Simulation summary

amorphous HfSiO4 network, reaction Hf-O + HCl → Hf-Cl + H-O of one molecule with one Hf-O bond, at one 2.24 Å bond picked as typical, with the attacked Hf bonded to 6 O, and the leaving O to 1 Si and 2 Hf at angles of 104° and 127° to the bond; rev-vdW-DF2 on r2SCAN+rVV10 geometries (remark: the same calculation in r2SCAN+rVV10 missed its lab check on reaction energies; a learned potential made the glass; other bonds change too; the search is unsure in glasses with a metal; the molecule splits at another bond first; the attacked bond doesn't fully break); energy of reaction from the separated gas molecule and glass, negative when energetically favored 0.61 eV
wurtzite Al0.75Sc0.25N with La on 16.7% of the cation sites, (0001) film at +3% biaxial strain, one quasi-random Al28Sc12La8N48 cell, lowest unconstrained path found for polarization reversal in 48 formula units; HSE06 on r2SCAN+rVV10 geometries (remark: not checked against measurements); switching barrier E_b 19.2 meV per formula unit
Si(GeH3)(OH)2-GeH3 + HF2⁻ + NH4⁺ reaction (aqueous, Si-Ge cleavage, SiGe cluster model), 3 further explicit waters, etchant at 1 mol/L, its parts already together, associative path; ωB97M-V/SMD//B3LYP-D4 (remark: this method missed its lab check; the change with temperature is unreliable; ωB97M-V's barriers for Ge and SiGe are far above those from measured etch rates); Δ‡G at 80 °C (greatest increase from the reactants or any preceding local minimum) 53.5 kJ/mol; log10 of the pseudo-first-order Eyring rate constant per bond in s⁻¹ at 80 °C and 1 mol/L preassociated etchant 5.0
clean NiSi(010) surface (indexed in Pnma with b as the shortest axis), C atom (bonded to 3 F and C) of intact adsorbed CF3COOH, coverage 0.89 per nm²; PBEsol ΔSCF on r2SCAN+rVV10 geometries (remark: not checked against measurements; the thin slab distorts; the surface is metastable, as it has a lower form; at best metastable, as a reacted form is lower); C 1s core-level shift relative to C bonded to 3 F and one C in gas-phase CF3COOH after adding the work function of the adsorbate-free surface -2.65 eV